Calculated properties

- V5O4S (space group P6_3/mmc): HSE06 theoretical least direct gap 2.89 eV